First-principles data

We ran LDA on triclinic ordered ZnSn0.5Si0.5AsP in P1, no. 1 (remark: doubtful: it includes the strain energy of another functional's geometry) and found that its energy relative to the composition-weighted average of Zn2SnSiAs4 and Zn2SnSiP4 in their I-4 forms is 3.753 meV/atom. We ran PBEsol+U on Zn2SnSiAsP3 in P1 (remark: doubtful: it includes the strain energy of another functional's geometry) and found that its energy relative to the composition-weighted average of Zn2SnSiAs4 and Zn2SnSiP4 in their I-4 forms is 3.201 meV/atom.